Computed values

With r2SCAN+U, we obtain for SrIn2CrF8 (P-1) an other spins edge below the valence band top of 0.94 eV and an other spins edge above the conduction band bottom of 0.05 eV.